{"formula": "IrCuAl4", "sg": "I422", "case": "B_i^× center, supercell of 24 atoms", "xc": "PBE", "density of states within about 0.4 eV of the Fermi energy [states/eV per atom]": 0.355}
{"formula": "PdNiGe", "sg": "P4/nmm", "case": "Ni_Pd^× center, supercell of 24 atoms", "xc": "PBEsol", "density of states within about 0.4 eV of the Fermi energy [states/eV per atom]": 0.228}
{"formula": "SrPb3", "sg": "Pm-3m", "xc": "WC", "remark": "doubtful", "density of states within about 0.4 eV of the Fermi energy [states/eV per atom]": 0.458}
{"formula": "ordered Ta0.5Nb0.5C", "sg": "Pmm2", "case": "Nb_Ta^× center, supercell of 32 atoms", "xc": "PBEsol", "density of states within about 0.4 eV of the Fermi energy [states/eV per atom]": 0.739}
{"formula": "rock salt columbium carbide", "case": "N_i^× center, supercell of 54 atoms", "xc": "PBEsol", "density of states within about 0.4 eV of the Fermi energy [states/eV per atom]": 0.352}
{"formula": "Ag6AsPO8", "sg": "P23", "xc": "PBE", "remark": "doubtful", "density of states within about 0.4 eV of the Fermi energy [states/eV per atom]": 0.069}
{"formula": "Be4NiSi", "sg": "F-43m", "case": "Be_Si^× center, supercell of 24 atoms", "xc": "PBEsol", "remark": "doubtful: the average over energy may be far from the value at the Fermi level itself, and can even change the other way", "density of states within about 0.4 eV of the Fermi energy [states/eV per atom]": 0.232}
{"formula": "HfTaC2", "sg": "R-3m", "case": "V_Ta^× center, supercell of 28 atoms", "xc": "PBEsol", "density of states within about 0.4 eV of the Fermi energy [states/eV per atom]": 0.240}
{"formula": "NaPd3O4", "sg": "Pm-3n", "case": "Pb_Na center, site fraction 1/4", "xc": "r²SCAN", "density of states within about 0.4 eV of the Fermi energy [states/eV per atom]": 0.322}
{"formula": "W2AlN", "sg": "P63/mmc", "xc": "r²SCAN", "density of states within about 0.4 eV of the Fermi energy [states/eV per atom]": 0.496}
{"formula": "Al", "sg": "Fm-3m", "xc": "PBE", "density of states within about 0.4 eV of the Fermi energy [states/eV per atom]": 0.415}
{"formula": "Zr2TiN3", "sg": "P-3m1", "case": "Mo_Ti center, site fraction 1/4", "xc": "PBEsol", "density of states within about 0.4 eV of the Fermi energy [states/eV per atom]": 0.347}
{"formula": "Ag8O3F", "sg": "P-3m1", "xc": "BLYP", "density of states within about 0.4 eV of the Fermi energy [states/eV per atom]": 0.459, "Ag2F–Ag2O mixing energy (P-3m1 endmembers as reference) [meV/atom]": -6.892}
{"formula": "TaMoS2Se2", "sg": "R3m", "case": "Ta_Mo^× center, supercell of 24 atoms", "xc": "r2SCAN+D3(BJ)", "density of states within about 0.4 eV of the Fermi energy [states/eV per atom]": 0.437}
{"formula": "C15 HfZn2", "sg": "Fd-3m", "case": "neutral B interstitial, 24-atom cell", "xc": "PBEsol", "density of states within about 0.4 eV of the Fermi energy [states/eV per atom]": 0.749}
{"formula": "Al3N2P", "sg": "P3m1", "case": "C_N center (site 4 of 4), 25% C substitution", "xc": "WC", "density of states within about 0.4 eV of the Fermi energy [states/eV per atom]": 0.121}